Calculated properties

r2SCAN predicts that Ta3Nb [Pm-3n] has an average volume per atom of 18.5 Å³ per atom.

r2SCAN predicts that orthorhombic Hf3Mn [Cmcm, #63] has an average volume per atom of 20.3 Å³ per atom.